Computed values

At the r²SCAN level, Zn3Ni4Mn [R-3m, no. 166] shows a magnetization of 0.67 T and a degree of spin polarisation at the Fermi energy of 22 %.